DFT results

Pb4Cd2O4BrCl3 (space group P1), -0.75% biaxial strain in the (010) plane by r2SCAN+rVV10+SOC => hole mass (harmonic mean over directions) 1.176 m_e